diamond cubic Si (space group Fd-3m), As on Si's site next to Zn on Si's site, in its lowest form at each charge by DD-r2SCAN (remark: the spin is unsure) -> algebraically smallest eigenvalue of Pij, the elastic dipole tensor, in the +1 charge state with EF at the valence-band edge (positive if the crystal expands) 0.4 eV, elastic dipole P_mid (intermediate eigenvalue, positive for outward expansion of the crystal), charge +1, EF = VBM 0.4 eV, most positive principal value of the elastic dipole tensor for charge state +1, Fermi level pinned at the VBM (positive for an expansive defect) 7.9 eV
4H-SiC, (As_Si–V_Si) defect complex, most stable configuration on the diffusion path by hybrid DFT (HSE06) (remark: a rival form or path lies close; the supercell may bias an open shell's anisotropy; not checked against measurements) -> algebraically smallest eigenvalue of Pij, the elastic dipole tensor, in the -2 charge state with EF at the valence-band edge (positive if the crystal expands) 3.1 eV, elastic dipole P_mid (intermediate eigenvalue, positive for outward expansion of the crystal), charge -2, EF = VBM 7.4 eV, most positive principal value of the elastic dipole tensor for charge state -2, Fermi level pinned at the VBM (positive for an expansive defect) 14.5 eV
ordered Hf0.5Zr0.5O2 (space group Pc, no. 7), (V_O–V_O) defect complex, ordered alloy, ground-state structure in each charge state by DD-r2SCAN (remark: not checked against measurements) -> algebraically smallest eigenvalue of Pij, the elastic dipole tensor, in the 0 charge state (positive if the crystal expands) -9.1 eV, median of the three elastic dipole tensor eigenvalues for the defect with charge 0 (positive when the crystal tends to expand) -3.8 eV, largest principal value of the elastic dipole tensor in charge state 0 (positive for lattice expansion) -2.8 eV
beta-Si3N4, Ir_Si, ground-state structure at each charge state q by DFT (r2SCAN) (remark: not checked against measurements) -> algebraically smallest eigenvalue of Pij, the elastic dipole tensor, in the +1 charge state with EF at the valence-band edge (positive if the crystal expands) 3.9 eV, elastic dipole P_mid (intermediate eigenvalue, positive for outward expansion of the crystal), charge +1, EF = VBM 13.0 eV, most positive principal value of the elastic dipole tensor for charge state +1, Fermi level pinned at the VBM (positive for an expansive defect) 13.2 eV
HfSiO4 (space group I4_1/amd, no. 141), Si_Hf, ground-state structure at each charge state q by hybrid DFT (HSE06) (remark: the supercell may bias an open shell's anisotropy; not checked against measurements) -> algebraically smallest eigenvalue of Pij, the elastic dipole tensor, in the -1 charge state with EF at the valence-band edge (positive if the crystal expands) -0.2 eV, elastic dipole P_mid (intermediate eigenvalue, positive for outward expansion of the crystal), charge -1, EF = VBM 4.5 eV, most positive principal value of the elastic dipole tensor for charge state -1, Fermi level pinned at the VBM (positive for an expansive defect) 8.8 eV
HfO2 (space group Pca2_1, no. 29), (H_i–H_i) defect complex, ground-state structure at each charge state q by DD-r2SCAN (remark: not checked against measurements) -> algebraically smallest eigenvalue of Pij, the elastic dipole tensor, in the -2 charge state with EF at the valence-band edge (positive if the crystal expands) -0.7 eV, elastic dipole P_mid (intermediate eigenvalue, positive for outward expansion of the crystal), charge -2, EF = VBM 11.3 eV, most positive principal value of the elastic dipole tensor for charge state -2, Fermi level pinned at the VBM (positive for an expansive defect) 19.7 eV
m-ZrO2, In_i, most stable configuration on the diffusion path by DFT (r2SCAN) (remark: a rival form or path lies close; not checked against measurements) -> algebraically smallest eigenvalue of Pij, the elastic dipole tensor, in the +1 charge state with EF at the valence-band edge (positive if the crystal expands) 10.4 eV, elastic dipole P_mid (intermediate eigenvalue, positive for outward expansion of the crystal), charge +1, EF = VBM 20.9 eV, most positive principal value of the elastic dipole tensor for charge state +1, Fermi level pinned at the VBM (positive for an expansive defect) 27.6 eV
GaN, Mn_Ga, ground-state structure at each charge state q by DD-r2SCAN (remark: not checked against measurements) -> algebraically smallest eigenvalue of Pij, the elastic dipole tensor, in the -1 charge state with EF at the valence-band edge (positive if the crystal expands) 5.1 eV, elastic dipole P_mid (intermediate eigenvalue, positive for outward expansion of the crystal), charge -1, EF = VBM 5.1 eV, most positive principal value of the elastic dipole tensor for charge state -1, Fermi level pinned at the VBM (positive for an expansive defect) 7.6 eV